First-principles data

formula & case & theory & remark & ionisation energy [eV] \\
\hline
BiInSe$_{3}$ & 2D sheet, in-plane uniaxial ε = +3.6%, ⊥ shortest lattice translation & HSE06@PBE & - & 6.14 \\
BiSbSeTe$_{2}$ & 2D sheet & DFT-r2SCAN & doubtful & 5.36 \\
WS$_{2}$ (tungsten disulphide) & 2D sheet & revPBE & - & 5.61 \\
PbO (lead monoxide) & 2D sheet & DFT-HSE06 & - & 5.39 \\
Tl$_{2}$O (thallous oxide) & 2D sheet, ε$_{biax}$ = -3% in plane & DFT-r2SCAN & - & 5.03 \\
AuBr & sheet, +1% biaxial strain in its plane & DFT-PBE & - & 5.41 \\
BiCl$_{3}$ (bismuth trichloride) & 2D sheet, in-plane uniaxial ε = -0.8%, ⊥ shortest lattice translation & r2SCAN+SOC & - & 8.08 \\
PtAsF & sheet, +1.5% uniaxial strain in its plane, at right angles to a shortest lattice vector & DFT-PBE & doubtful & 6.02 \\
WMoS2Se2 & sheet & DFT (LDA) & - & 5.66 \\
GaS (gallium(II) sulfide) & 2D sheet & PBE0@PBE & - & 7.13 \\
SnS$_{2}$ (tin(IV) sulfide) & 2D sheet & TPSS & - & 6.88 \\
CuBrCl & 2D sheet & PBE+U & - & 6.70 \\
SnSSe & 2D sheet, lattice parameters set to TiSSe values & DFT (LDA) & doubtful & 4.88 \\
Bi$_{5}$SbS$_{9}$ & 2D sheet & DFT-PBE & - & 6.19 \\
TiSe$_{2}$ (titanium diselenide) & 2D sheet, lattice parameters set to TiS$_{2}$ values & HSEsol & - & 6.13 \\
Ge$_{2}$SSe & 2D sheet & DFT-PBEsol & - & 4.37 \\